Computed values

tetragonal Ta4AlW5 [No. 123], under biaxial strain of +0.5% in the (001) plane; SevenNet-0 (machine-learned potential) (remark: without LO-TO splitting); top zone-centre optical mode 315 cm^-1